* ordered BaHf0.5Ti0.5O3 (Fm-3m, no. 225): PET-OMAD-S (machine-learned potential) (remark: doubtful: the cells may differ in a second way, such as a distortion that only some of them made, so their differences needn't come from the stated change) energy relative to the Pmm2 order -4.611 meV/atom
* ordered Ga0.75Al0.25As0.25P0.5Sb0.25 (Amm2, no. 38): WC (remark: doubtful: it includes the strain energy of another functional's geometry) energy relative to the Pmm2 order -10.42 meV/atom
* ordered Ga0.5Al0.5P0.5Sb0.5 (P2221, no. 17): GGA-PBE (remark: doubtful: it includes the strain energy of another functional's geometry) energy relative to the Pmm2 order -0.351 meV/atom